Crystal, System, Functional, Remark, Result
ZrO₂ in the tetragonal P42/nmc phase with 3.12% lutetium and 3.12% tantalum substitution on the cation sublattice, "stress-free, one quasi-random Zr30LuTaO64 cell", r2SCAN+rVV10, not checked against measurements, calculated bandgap (counting any defect levels) 4.26 eV
"gallium and scandium co-doped monoclinic ZrO₂ (P21/c) on 6.25% and 6.25% of cation sites respectively, with 3.12% of O sites vacant for charge compensation", "stress-free, one quasi-random Zr28Ga2Sc2O62 cell", HSE06 hybrid DFT, not checked against measurements, calculated bandgap (counting any defect levels) 5.15 eV
a bilayer of WSSe (S-W-Se from the bottom) on MoSe2 in AbA BaB stacking, "sites lettered from the bottom, anions in capitals, strained to a common lattice", HSE06 on r2SCAN+rVV10 geometries, not checked against measurements, calculated bandgap 1.49 eV
"Pca2_1 HfO₂:(Y,Si) with 6.25% Y and 3.12% Si on the cation sublattice and 1.56% charge-compensating V_O on the O sublattice", "stress-free, one quasi-random Hf29Y2SiO63 cell, uniform polarization reversal with the polar and spacer layers swapping roles", HSE06 on r2SCAN+rVV10 geometries, includes an atom's hop to another site; another path to the same state is lower, calculated bandgap (at the transition state) 5.82 eV
Zn/Ge co-substituted wurtzite AlN with cation-site fractions of 8.33% Zn and 8.33% Ge, "stress-free, one quasi-random Al40Zn4Ge4N48 cell", HSE06 hybrid DFT, this method missed its lab check, calculated bandgap (counting any defect levels) 4.19 eV
"vacancy-compensated Cd-doped Pca2₁ HfO₂, Cd on 6.25% of cation sites and vacancies on 3.12% of O sites", "stress-free, one quasi-random Hf30Cd2O62 cell", HSE06 hybrid DFT, not checked against measurements, calculated bandgap (counting any defect levels) 4.72 eV
"vacancy-compensated Sc-doped Pca2₁ Hf₀.₅Zr₀.₅O₂, Sc on 6.25% of cation sites and vacancies on 1.56% of O sites", "(111) film at +2% biaxial strain, one quasi-random Hf15Zr15Sc2O63 cell, lowest unconstrained path found for polarization reversal in 32 formula units", HSE06 on r2SCAN+rVV10 geometries, -, calculated bandgap (at the transition state) 5.36 eV
tetragonal Hf₀.₅Zr₀.₅O₂ in P42/nmc with Al at 6.25% and Ga at 6.25% of the cation sites and O vacancies at 3.12% of the O sites for charge neutrality, "stress-free, one quasi-random Hf14Zr14Al2Ga2O62 cell", HSE06 on r2SCAN+rVV10 geometries, "not checked against measurements; the tetragonal cell is distorted, and is tetragonal only on average", calculated bandgap (counting any defect levels) 5.52 eV